| formula | symmetry | method | result |
|---|---|---|---|
| Nb12RhPt3 | #47 | r2SCAN meta-GGA | mean Bader effective charge QB of Nb 0.68 e; mean Bader effective charge QB of Rh -1.78 e; mean Bader effective charge QB of Pt -2.13 e |
| KScH2As2O8 | #15 | r2SCAN shifted to the HSE06 gap | 589 nm refractive index along an indicatrix axis inclined at 13° to a 1.63; refractive index along the b axis at 589 nm 1.65; n(589 nm) at 33° from c 1.69 |
| MnZn2H5 | #44 | r2SCAN + spin-orbit coupling | spin-orbit-induced spin splitting in the valence band 0.00 meV; SOC-induced conduction-band spin splitting 0.00 meV |
| Na4FeU3N8 | C2/m | r2SCAN meta-GGA | largest sphere-integrated spin magnetic moment 3.29 μ_B |